DyPtSi in Pnma, no. 62
functional: DFT (r2SCAN)
elastic constant (C11): 204 GPa
elastic constant (C12): 80.6 GPa
elastic constant (C13): 93.9 GPa
elastic constant (C22): 257 GPa
elastic constant (C23): 129 GPa
elastic constant (C33): 226 GPa

SrSF in C2/m
functional: DFT (r2SCAN)
elastic constant (C11): 98.9 GPa
elastic constant (C12): 35.3 GPa
elastic constant (C13): 33.5 GPa
elastic constant (C22): 109 GPa
elastic constant (C23): 36.3 GPa
elastic constant (C33): 64.8 GPa

CaGa4O7 in Pmn2_1, no. 31
functional: DFT (r2SCAN)
elastic constant (C11): 82.4 GPa
elastic constant (C12): 1.4 GPa
elastic constant (C13): 7.4 GPa
elastic constant (C22): 41.1 GPa
elastic constant (C23): -7.7 GPa
elastic constant (C33): 70.4 GPa

Mn2FeSi in F-43m, no. 216
functional: DFT (r2SCAN)
elastic constant (C11): 207 GPa
elastic constant (C12): 101 GPa
elastic constant (C44): 153 GPa

Na4ZrMo4O16 in I4_1/a, no. 88
functional: DFT (r2SCAN)
elastic constant (C16): -7.2 GPa

NaCaGeO3(OH) in P2_1, no. 4
functional: DFT (r2SCAN)
elastic constant (C11): 123 GPa
elastic constant (C12): 64.6 GPa
elastic constant (C13): 57.9 GPa
elastic constant (C22): 139 GPa
elastic constant (C23): 51.7 GPa
elastic constant (C33): 133 GPa

Ca2InVO6 in P21/c
functional: DFT (r2SCAN)
elastic constant (C46): -6.0 GPa

Cu2In2TeS3 in C2
functional: DFT (r2SCAN)
elastic constant (C46): 0.4 GPa

CdP2 in Pna2_1, no. 33
functional: DFT (r2SCAN)
elastic constant (C44): 41.0 GPa
elastic constant (C55): 31.1 GPa
elastic constant (C66): 30.9 GPa

Sc4Ir7P6 in Im-3m, no. 229
functional: DFT (r2SCAN)
elastic constant (C11): 273 GPa
elastic constant (C12): 172 GPa
elastic constant (C44): 90.4 GPa

Y2TaRu3 in Cmmm, no. 65
functional: DFT (r2SCAN)
elastic constant (C11): 257 GPa
elastic constant (C12): 135 GPa
elastic constant (C13): 88.9 GPa
elastic constant (C22): 255 GPa
elastic constant (C23): 88.3 GPa
elastic constant (C33): 278 GPa

YTa2B6 in P6/mmm
functional: DFT (r2SCAN)
elastic constant (C11): 568 GPa
elastic constant (C12): 80.6 GPa
elastic constant (C13): 161 GPa
elastic constant (C33): 406 GPa
elastic constant (C44): 230 GPa

C11H12ClFN2O2 in P-1, no. 2
functional: r2SCAN+rVV10
elastic constant (C11): 19.0 GPa
elastic constant (C12): 3.9 GPa
elastic constant (C13): 7.8 GPa
elastic constant (C22): 49.9 GPa
elastic constant (C23): 8.5 GPa
elastic constant (C33): 27.7 GPa

YPt2GaSi in P4/nmm, no. 129
functional: DFT (r2SCAN)
elastic constant (C11): 213 GPa
elastic constant (C12): 97.3 GPa
elastic constant (C13): 140 GPa
elastic constant (C33): 218 GPa
elastic constant (C44): 60.8 GPa
elastic constant (C66): 10.2 GPa

La2Au4InAl3 in P-4m2, no. 115
functional: DFT (r2SCAN)
elastic constant (C11): 151 GPa
elastic constant (C12): 55.9 GPa
elastic constant (C13): 85.6 GPa
elastic constant (C33): 136 GPa
elastic constant (C44): 42.0 GPa
elastic constant (C66): 29.8 GPa

BiMnTeO6 in P2_1/c, no. 14
functional: r2SCAN+U
elastic constant (C11): 244 GPa
elastic constant (C12): 103 GPa
elastic constant (C13): 79.2 GPa
elastic constant (C22): 203 GPa
elastic constant (C23): 62.8 GPa
elastic constant (C33): 142 GPa